DFT results

When the reaction Ge-H* + MoO2Cl2 → Ge-Cl* + MoHO2Cl on Ge(100)-(2×1), with one H on each dimer atom (1.28 nm² cell) is calculated with r2SCAN+rVV10, the Ge-Cl distance at the transition state (a bond that the reaction forms) is 2.56 Å, the Mo-H distance at the transition state (a bond that the reaction forms) is 1.80 Å, the Ge-H distance at the transition state (a bond that the reaction breaks) is 1.93 Å, the Mo-Cl distance at the transition state (a bond that the reaction breaks) is 2.49 Å, the lower bound on the transition state's imaginary frequency is 87 cm-1 and the zero-point correction to the transition-state energy (relative to the separated reactants) is -0.01 eV.